Compound	Space group	Method	Electronic DOS in a window of about ±0.4 eV centered on the Fermi energy [states/eV per atom]
tetragonal Al$_{4}$MgPd$_{3}$Y$_{2}$	P$\bar{4}$m2, No. 115	HSE06	0.470